Computed values

Formula & System & Functional & Remark & Result \\
\hline
bare (0001) surface of α-Al2O3 & ligand transfer O* + Hhfac → O-H* + hfac*, which hands hfac to a top Al atom (originally bonded to 3 O), 1.37 nm² surface cell & RPBE//r²SCAN+rVV10 & not checked against measurements; a barrierless path may exist; a higher saddle may lie on the way; a lower path may exist; the saddle covers only a later part of the step; the saddle covers only part of the step; the saddle may be that of another motion & reverse barrier -0.04 eV \\
regular network O atom close to the interface of amorphous Al2O3 on amorphous InGaZn4O7 & 2.1 Å into the amorphous Al2O3 from interface 2, total charge +1, reaction: O-H → H on another O, sought towards the channel's middle & r2SCAN & one path at one site in one model; the products have a lower arrangement; not checked against measurements & reverse barrier 0.75 eV; reaction energy (final less initial state) -0.60 eV \\